Computed values

H-passivated Si(001)-(2×1), reaction H* + H* → H2(g) (recombinative desorption; both atoms leave one Si atom) with both atoms from the first of two neighbouring top atoms that aren't dimerised (SiH-H and SiH-H), 2.36 nm² cell; RPBE//r2SCAN+rVV10 (remark: not checked against measurements; includes a rearrangement after desorption); product desorption energy -0.42 eV
a-InGaZnO$_{4}$ (cooling rate 270 K/ps), O atom (bonded to 1 In, 1 Ga and 1 Zn; 1.53 Å from the defect) at interstitial H (charge +1; as a hydroxyl; nearest metals In at 2.4 Å, In at 2.6 Å, Zn at 2.8 Å, Zn at 2.8 Å and Ga at 2.8 Å); LAK on r2SCAN geometries (remark: such values missed their lab check; a learned potential made the glass); ¹⁷O NMR quadrupolar coupling parameter C_Q 1.91 MHz
alpha-quartz SiO2 (P3221), interstitial N, net spin 1 μB at charge 0 and 0 μB at charge -1; DD-r2SCAN (remark: such barriers missed their lab check, and real ones can be far lower); electron capture barrier E$_{b}$ (classical, CCD, initial charge state q = 0) 1.04 eV; E$_{b}$ (Marcus), electron capture, q = 0 0.19 eV; nonradiative hole capture barrier in the Marcus approximation, charge state -1 before capture 1.98 eV
reaction Mo(cyclo[C(CH2)CHCHCHCHCH])(PhMe)* → Mo(PhMe)* + cyclo[C(CH2)CHCHCHCHCH]* on Mo(110); r2SCAN+rVV10//rev-vdW-DF2 (remark: this method puts whole depositions too far uphill); energy change of the surface reaction, each species adsorbed on its own -0.54 eV
clean (0001) facet of Ru, isopropoxodimethylaluminium adsorbed on a full inhibitor layer of acetic acid (bound by AcOH → C2H3O2* + ½ H2; 7.6 per nm²), less one molecule per cell,, 1.57 nm² cell; optB88-vdW//r2SCAN+rVV10 (remark: not checked against measurements; the inhibitors move aside, over an unknown barrier); E$_{ads}$ of the molecule (negative = bound) -0.94 eV
one Y atom on free-standing monolayer 1H-WS2 with one S vacancy in the upper face; rev-vdW-DF2 on r2SCAN+rVV10 geometries (remark: the same calculation in r2SCAN+rVV10 missed its lab check); E$_{sheet}$ + E$_{free}$ atom − E$_{sheet}$+atom at the most stable site 5.18 eV; relative energy of the permeation transition state (reference: isolated atom) 2.76 eV; energy at the global minimum site vs. adatom on the pristine sheet -3.25 eV; transition-state energy of through-layer migration, adatom on the pristine layer as reference 4.69 eV
tungsten diphosphide (Cmc2$_{1}$), r2SCAN structure, axes a < c < b; r2SCAN+SOC + Boltzmann transport with a constant mean free path (remark: the same calculation in r2SCAN missed its lab check; a component's sign depends on the scattering that is assumed; so anisotropic that a polycrystal's value can lie far from the mean); ordinary Hall coefficient for B ∥ a and ω$_{cτ}$ ≪ 1 at 295 K (R$_{H}$ < 0 for electrons) -5.53 ×10⁻¹⁰ m³/C; ordinary Hall coefficient R$_{0}$ at 295 K in a weak field parallel to b (negative for electron-like carriers) 4.26 ×10⁻¹⁰ m³/C; low-field ordinary R$_{H}$ (295 K, H ∥ c) -18.0 ×10⁻¹⁰ m³/C; ordinary ⟨R$_{H}$⟩ (295 K, B → 0, orientation average) -6.43 ×10⁻¹⁰ m³/C
gaseous WFCl4, name: tetrachlorofluorotungsten; ωB97M-V without VV10//ωB97X-D3(BJ) (remark: not checked against measurements); isotropic static electronic polarizability 15.6 Å³
t-hafnium oxide, Si$_{\mathrm{i}}$; r²SCAN (remark: this charge state isn't settled); nearest-neighbour Si–O distance, charge state +4 1.73 Å; nearest-neighbour Si–O distance, charge state -2 1.80 Å
splitting of Co(CO)$_{2}$* into Co(CO)* + CO* on the mixed cobalt/silicon-terminated CoSi$_{2}$(110) surface; rev-vdW-DF2 (remark: this method missed its lab check; no saddle was found on the path); top of the proposed energy profile, referenced to the adsorbed reactant 0.12 eV